DFT results

| formula | space group | case | theory | elastic constant C13 [GPa] | elastic constant C33 [GPa] | elastic constant C44 [GPa] | maximum local spin moment [Bohr magnetons] | Poisson's ratio (Voigt–Reuss–Hill average) | polycrystalline longitudinal sound velocity [km s⁻¹] |
|---|---|---|---|---|---|---|---|---|---|
| Ti2Nb3Co5 | #123 | same cell size and shape as Ti2Nb3Ru5 | DFT (r2SCAN) | 94.13 | 194.5 | 75.59 | 1.752 | 0.279 | 5.450 |